With r2SCAN+rVV10//rev-vdW-DF2, we obtain for the WOF<sub>3</sub> adsorbate on a tetragonal WSi<sub>2</sub>(112) slab with Si termination and a pre-existing O adlayer of 12.9 atoms nm⁻² (periodic surface cell of 1.24 square nanometres) (remark: the same calculation in rev-vdW-DF2 missed its lab check on clean surfaces; the surface itself rearranges; the layer rearranges into a higher form than its reference, and a lower one may exist; may include a further rebuilding of the surface) an E<sub>ad</sub> (negative = bound) of -2.87 eV.

With optB88-vdW on rev-vdW-DF2 geometries, we obtain for an ordered monolayer of the thiol C6H6S (R-SH → RS* + H*, R = phenyl, H* on a surface anion) on bare GaN(10-10) surface (grafting density 2.43 molecules/nm², 2 per simulation cell) (remark: not checked against measurements) a ΔE<sub>rxn</sub> per molecule (vs uncoated surface + gas, negative if favourable) of -3.40 eV.

With r2SCAN+rVV10//rev-vdW-DF2, we obtain for CH<sub>3</sub>CH<sub>2</sub>OH* → CH<sub>3</sub>CHOH* + H* on EtCp-precovered Mo(110) (2.3 EtCp/nm²) (periodic surface cell of 1.75 square nanometres) (remark: not checked against measurements) a reaction energy at infinite separation of the adsorbed species of -0.71 eV.

Calculations on the aqueous cleavage of the Si-Si bond of SiH2-Si on an edge of a ten-atom cage cut from silicon and capped with H, as on a (100) face (a cluster model of silicon) by acid hydrolysis with H3O⁺ (3 additional explicit water molecules, 1 M etchant, direct pathway without adduct formation) with ωB97M-V/SMD//B3LYP-D4 (remark: this method missed its lab check; probably too high, as the hydronium must stay beside the bond) yield an electronic part (gas phase) of the Gibbs activation barrier at 25 °C of 162.9 kJ mol⁻¹, a ΔΔG‡_solv (continuum model, 25 °C) of -41.5 kJ mol⁻¹, a vibrational zero-point term in the activation Gibbs energy at T = 25 °C of -7.6 kJ mol⁻¹, a thermal enthalpy term ΔH‡_therm of the Gibbs energy of activation at 25 °C of -1.8 kJ mol⁻¹ and a ΔG‡ − ΔH‡ at 25 °C (entropic term, −TΔS‡) of 58.2 kJ mol⁻¹.

With DFT (r2SCAN), we obtain for rhombohedral (R3m) InGaZnO<sub>4</sub> in which 4% of the Zn is replaced by Ge ([Ge] = 4.9×10²⁰ cm⁻³) (Ga and Zn ordered into separate layers, periodic impurities in the neutral charge state, lattice vectors from r2SCAN before doping, SOC off) (remark: not checked against measurements) a ratio of free-electron concentration to dopant concentration of 2.

With transition-state theory on r2SCAN+rVV10, we obtain for the reaction Si-O + HBr → Si-Br + H-O of one molecule with one Si-O bond in bond-switch-generated a-SiO<sub>2</sub> of normal density (a single typical 1.6 Å bond between the attacked Si (bound to 4 O) and the leaving O (bound to 2 Si, bond angle 155°)) (remark: not checked against measurements; the glass is a bond-switching model; the attacked bond doesn't fully break; no tunnelling or back reaction) a base-10 logarithm of the ZPE-inclusive rate prefactor in s⁻¹ at 900 °C of 11.9.

With PBEsol on HSE06 geometries, we obtain for N<sub>O</sub>–Ti<sub>Hf</sub> in zircon-type hafnium silicate (charge 0, spin 1/2, about Cs symmetry, nucleus: O with 1 Si at 1.62 Å, 1 Hf at 2.09 Å and 1 Ti at 2.26 Å, 2.75 Å from the atom with the most spin, mean of 2 alike) a ¹⁷O isotropic hyperfine coupling constant of -3.57 MHz, an A<sub>dip</sub>(¹⁷O) (A∥ = A<sub>iso</sub> + 2A_dip) of -3.42 MHz, a ¹⁷O quadrupole coupling constant of 2.85 MHz and a Voronoi atomic spin population ρ of 0.019 electrons.

With r2SCAN ΔSCF, we obtain for the O atom (of those within 4 Å) whose 1s level changes most at an O vacancy (charge +2) in amorphous Ga-Zn oxide (Ga:Zn = 1:1) (remark: not checked against measurements; a learned potential made the glass; most sites include a lasting rearrangement of the glass) an O 1s XPS BE shift variability between sites (1 SD, n = 36) of 0.57 eV.

Calculations on an O atom (bonded to 3 In; to 4 In without the defect; 3.25 Å from the defect) at interstitial H (charge +1; as a hydroxyl; nearest metals In at 2.7 Å, In at 2.7 Å, In at 2.8 Å, Ga at 3.1 Å and In at 3.5 Å) in amorphous indium gallium oxide with an atomic In:Ga ratio of 3:1 with DFT (r2SCAN) (remark: such values missed their lab check; a learned potential made the glass) yield a ¹⁷O quadrupole coupling constant (C_Q) of 4.09 MHz and a η<sub>Q</sub> of 0.21.

Calculations on Ga<sub>Cd</sub> in sphalerite-type cadmium telluride with r2SCAN+rVV10 yield a Q<sub>Bader</sub>(Ga), q = +1 of 0.75 e.

Calculations on Li<sub>Zn</sub>–N<sub>O</sub> in IGZO (P2/m) (ordered cation arrangement, at the O site with 2 Ga and 2 Zn nearest neighbours, mean distance 2.03 Å, net magnetization 0 μB in charge state 0 and 1 μB in charge state -1, metastable structure in charge state 0) with HISS (remark: one charge is never the lowest (negative U); a lower electronic state was found; such values missed their lab check) yield a lattice relaxation energy in charge state 0, starting from the relaxed structure of charge state -1 of 0.84 eV, a Huang–Rhys factor on the q = 0 potential energy surface, starting from the q = -1 structure of 21, an effective phonon energy ħΩ in charge state 0, along the 0/-1 configuration coordinate of 33 meV, a lattice relaxation energy in charge state -1, starting from the relaxed structure of charge state 0 of 0.99 eV, a Huang–Rhys factor on the q = -1 potential energy surface, starting from the q = 0 structure of 23 and an effective phonon energy ħΩ in charge state -1, along the 0/-1 configuration coordinate of 37 meV.

Calculations on wurtzite CdS (P6₃mc) in which Cl replaces 6.25% of the S atoms, a dopant density of 1.2×10²¹ cm⁻³ (periodically arranged neutral impurities, cell dimensions from r2SCAN+rVV10 for the undoped crystal, no spin-orbit interaction) with TASK on r2SCAN geometries (remark: the same calculation in HSE06 missed its lab check) yield a calculated bandgap shift of the undoped host with the same number of added electrons and a uniform compensating background of -0.106 eV, an optical gap widening in a charged cell of the undoped host with as many extra electrons and a uniform positive background of 1.230 eV, an optical effective mass for the same electron doping modelled by a uniform neutralising background instead of dopants of 0.521 m₀ and an unscreened plasma energy ħω_p of the undoped host at the same electron density in jellium of 1.82 eV.

Calculations on Cl on O's site next to F on O's site in monoclinic ZrO2 (P21/c) (charge -1, spin 1/2, on the O site with 3 Zr at a mean 2.09 Å and the O site with 3 Zr at a mean 2.09 Å, about C1 symmetry, nucleus: Zr with 6 O at 2.09 to 2.37 Å and 1 Cl at 2.49 Å, with the most spin) with DD-PBE0 on HSE06 geometries (remark: not checked against measurements; this charge is never the stable one) yield a ⁹¹Zr quadrupole coupling constant C<sub>Q</sub> of -19.1 MHz.

With LAK on r2SCAN geometries, we obtain for a Zn atom (bonded to 3 O; to 4 O without the defect; 1.76 Å from the defect) at an O vacancy holding one H (charge -1; as H on metal; the missing O was bonded to 1 In and 2 Zn; nearest metals Zn at 1.6 Å, Zn at 1.8 Å, In at 1.8 Å, Zn at 2.8 Å and In at 2.9 Å) in amorphous In-Ga-Zn-O (In:Ga:Zn = 1:1:4) (remark: such values missed their lab check; a learned potential made the glass; metals trap two of the electrons, and in HSE06 such forms are almost never as stable as charge +1) a C_Q(⁶⁷Zn) of 18.4 MHz.

With r2SCAN+rVV10, we obtain for an N atom (bonded to 2 C and Si, and to Al of the surface; one of 2 alike) of intact adsorbed SiH2(NMe2)2 on bare (0001) surface of α-Al<sub>2</sub>O<sub>3</sub> (adsorbate coverage of 0.73 per nm²) (remark: partly dissociated, with a bond stretched by over 18%; a bond of the surface opens) an interatomic distance between bonded N and C atoms of 1.47 Å, an interatomic distance between bonded N and Si atoms of 2.04 Å, a d(N–Al_surf) of 1.87 Å and a z − z(top heavy atom of the adsorbate-free surface) of 2.3 Å.

With r2SCAN+rVV10, we obtain for TiI4 adsorbed on Si(111), with one H on each top Si atom (coverage 0.87 per nm², intact) a net atoms-in-molecules (Bader) charge on the adsorbate of 0.02 e and an adsorption-induced vacuum level shift of -0.03 eV.

With r2SCAN on HSE06 geometries, we obtain for Al<sub>B</sub>–B<sub>N</sub> in hexagonal boron nitride (at the measured lattice, charge +1, spin 1/2, about Cs symmetry, nucleus: B with 2 B at 1.59 to 1.60 Å, part of the defect and with the most spin) (remark: in a test radical the isotropic part was over 25% off the all-electron value) an isotropic component of the boron-11 hyperfine interaction of 223 MHz and a b(¹¹B) (A∥ = a + 2b) of 28.6 MHz.

Calculations on the reaction Rh(EtCp)(chd)* + O* → Rh(EtCp)* + cyclo[CH(O)CHCH2CH2CHCH]* on Rh(211) precovered with 7.9 O per nm² (1.78 nm² cell, chd: 1,3-cyclohexadiene) with optB88-vdW//rev-vdW-DF2 (remark: the same calculation in rev-vdW-DF2 missed its lab check on clean surfaces' barriers; the layer rearranges into a higher form than its reference, and a lower one may exist; an adsorbate's ring lies on the surface, and has nearly left its metal; the barrier may be too high, as the path starts above the reactants' lowest state; the barrier may be too low, as DFT didn't follow the whole path; DFT didn't follow the whole path) yield an E<sub>a</sub> relative to separately adsorbed reactants of 2.92 eV.

Calculations on AlH(CH<sub>3</sub>)<sub>2</sub>(a) → Al(CH<sub>3</sub>)<sub>2</sub>(a) + H(a) on Al-terminated Al<sub>3</sub>Ta(110) predosed to a coverage of 17.9 Ta atoms/nm² (periodic surface cell of 1.4 square nanometres) with harmonic transition-state theory on optB88-vdW//rev-vdW-DF2 (remark: the same calculation in rev-vdW-DF2 missed its lab check on clean surfaces' barriers) yield a log₁₀(k_−1/s⁻¹), reverse step, per site with θ = 1 for each reacting adsorbate, T = 300 °C of 7.8 and a log10 of the probability of reaction per surface impingement from the gas at 300 °C of 0.0.

With binary-encounter-Bethe (BEB) theory on G0W0 levels//ωB97X-D3(BJ), we obtain for gaseous Fe(CO)3(thf) (name: tricarbonyl(tetrahydrofuran)iron) (remark: not checked against measurements) a maximum total electron ionization cross section σ<sub>max</sub> of 26.2 Å² and an energy of the electron-impact ionisation cross-section maximum of 88 eV.

Calculations on Mg_Ga near the a-SiO<sub>2</sub>/a-InGaZnO<sub>4</sub> interface (at a depth of 2.7 Å in amorphous InGaZnO<sub>4</sub> from interface 1) with TASK (remark: one site in one model; the glass itself may hold the carrier; involves a charge at which the stack's own anions bond to each other; the same calculation in HSE06 missed its lab check) yield a thermodynamic transition level ε(+1/-1) relative to the valence band maximum of amorphous InGaZnO<sub>4</sub> of 0.16 eV.

Calculations on a free-standing (101) film of 6 cation layers cut from polar orthorhombic (Pca21) Hf0.5Zr0.5O2 (polar axis c, Hf and Zr in alternate planes, 1×2 cell, with 1 × (O²⁻ added on the positive face and O²⁻ taken off on the negative face) per 74 Å² cell) with r2SCAN on r2SCAN+rVV10 geometries (remark: not checked against measurements; the bare film is only metastable) yield an energy change relative to the bare film per pair of surface charges added (negative = favorable) of -0.692 eV.

With DFT (r2SCAN), we obtain for Re on Ga's site in alpha-Ga2O3 (R-3c) a Q<sub>Bader</sub>(Re), q = +4 of 3.11 e, a Q<sub>Bader</sub>(Re), q = +3 of 2.86 e, a Q<sub>Bader</sub>(Re), q = +2 of 2.59 e and a Q<sub>Bader</sub>(Re), q = +1 of 2.27 e.

Calculations on Mo diffusion along the symmetrical [1-10] tilt boundary (Σ = 3, (112) boundary plane) in body-centred cubic W with RPBE (remark: the same calculation in r2SCAN missed its lab check) yield an energy of substitutional Mo above the most favourable Mo configuration there of 0.00 eV and an energy of the Mo_W–V_W pair relative to the most stable Mo state there of 2.82 eV.

With hybrid DFT (HSE06), we obtain for an O vacancy in the near-interface region of SiO<sub>2</sub> on polar-face Al<sub>0.25</sub>Ga<sub>0.75</sub>N (1.8 Å on the SiO<sub>2</sub> side of interface 2 (N-face Al<sub>0.25</sub>Ga<sub>0.75</sub>N(000-1)/a-SiO<sub>2</sub>), 1 Ga + 1 Si coordinated site) (remark: one site in one model; the defect moves or rebonds away from this site; this method missed its lab check) a one third of the trace of the 69Ga hyperfine tensor A, atom with the most spin, charge state +1 of 3667.5 MHz.

Calculations on an extra Sc atom in hydrogenated amorphous silicon carbide (SiC:H) with 42% H (charge state q = +3, electron chemical potential at midgap, average over the cells' most stable sites) with PBEsol on r2SCAN geometries (remark: not checked against measurements; the glass is a bond-switching model; charge or spin leaves the guest in some cells; the glass settled further in some cells) yield a dissolution energy relative to bulk Sc of 3.83 eV and a solution energy relative to a free Sc atom of -0.70 eV.

Calculations on an O atom (bonded to 3 In and 1 Zn; 3.58 Å from the defect) at an O vacancy (charge 0; the missing O was bonded to 1 In, 1 Ga and 2 Zn; nearest metals Ga at 1.5 Å, Zn at 1.7 Å, Zn at 2.1 Å, In at 2.4 Å and Zn at 3.4 Å) in amorphous In-Ga-Zn-O (In:Ga:Zn = 4:2:3) with DFT (r2SCAN) (remark: not checked against measurements; a learned potential made the glass; with the core hole its sign may differ) yield an initial-state O 1s core-level shift (CLS) from the mean O binding energy in the defect-free film of 0.31 eV and an initial-state oxygen 1s core-electron binding energy minus that of the same atom without the defect of -0.02 eV.

Calculations on Ge<sub>C</sub>–H<sub>i</sub> in diamond (carbon) (M<sub>tot</sub> = 0 μ_B at q = +1, M<sub>tot</sub> = 1 μ_B at q = 0) with DFT (r2SCAN) (remark: it has rearranged away from the named sites; the pair isn't bound at some charges; such values missed their lab check) yield a FWHM at 0 K of the luminescence from electron capture by a centre of charge +1 of 0.51 eV and an emission linewidth at 0 K for hole capture by the 0 charge state of 0.17 eV.

With hybrid DFT (HSE06), we obtain for an N vacancy near the pseudomorphic Al<sub>0.5</sub>Ga<sub>0.5</sub>N/GaN(0001) interface (GaN side of interface 2, the N-face (000-1) of GaN facing Al<sub>0.5</sub>Ga<sub>0.5</sub>N, 6.2 Å in, 4 Ga neighbours) (remark: one site in one model; this method missed its lab check) a trap energy E<sub>T</sub> − E<sub>v</sub> in GaN band-edge reference, vertical transition 0 → -1 of 3.85 eV, an ionic relaxation energy in charge state -1 after a vertical transition from charge state 0 of 0.67 eV, a trap energy E<sub>T</sub> − E<sub>v</sub> in GaN band-edge reference, vertical transition -1 → 0 of 2.42 eV and an ionic relaxation energy in charge state 0 after a vertical transition from charge state -1 of 0.76 eV.

Calculations on the gas-phase dissociative ionization e⁻ + LaEt2(OH) → LaEt(OH) + C2H5⁺ + 2 e⁻ with CCSD(T)//ωB97X-D3(BJ) (remark: not checked against measurements) yield a 0 K thermochemical threshold energy of 10.61 eV.

Calculations on the reaction of H<sub>2</sub>O<sub>2</sub> with WO<sub>2</sub>(OH)–OWO<sub>2</sub>OH (model compound for WO<sub>3</sub>) in water that cleaves the W–O linkage but not the reagent's O–O bond (3 extra explicit H2O, [etchant] = 1 M, incoming ligand coordinates to the metal first) with ωB97M-V/C-PCM//B3LYP-D4 (remark: this method missed its lab check; includes the metal's uptake of water; the metal may hold too few waters; forms with a further bridge, which can be much lower, were left out) yield a G<sub>rel</sub> of the 1st TS (forming W–O bond, 25 °C, zero at separated reactants) of -49.0 kJ mol⁻¹, a relative free energy ΔG of IM1 at 25 °C (bond still intact, new ligand other than water at the metal centre, separated reactants taken as zero) of -74.6 kJ mol⁻¹, a G(TS2) − G(separated reactants) for H transfer at 25 °C of -40.2 kJ mol⁻¹, a relative Gibbs energy ΔG of INT2 (bond uncleaved, incoming non-water group bound to the metal, 25 °C, separated reactants as zero) of -77.4 kJ mol⁻¹ and a G(TS3, W-O breaking + H transfer) − G(separated reactants) at 25 °C of -41.1 kJ mol⁻¹.

With r2SCAN+rVV10, we obtain for a tetragonal PbTiO<sub>3</sub>(001) film (space group P4mm) between two short-circuited SrO-terminated SrRuO<sub>3</sub>(001) electrodes (17 cation planes thick, ending in TiO2, cubic perovskite SrRuO3 strained to fit the film, abrupt single-domain model, with Nb in place of all the outermost cations at its top interface, polarized away from the top interface, reached by spontaneous reversal from the opposite polarity, planes counted from the interface that the polarization points away from) (remark: not checked against measurements) a layer-resolved out-of-plane cation–anion polar shift (cation layer 13) of 0.29 Å, a layer-resolved out-of-plane cation–anion polar shift (cation layer 14) of 0.36 Å, a layer-resolved out-of-plane cation–anion polar shift (cation layer 15) of 0.27 Å, a layer-resolved out-of-plane cation–anion polar shift (cation layer 16) of 0.33 Å and a layer-resolved out-of-plane cation–anion polar shift (cation layer 17) of 0.21 Å.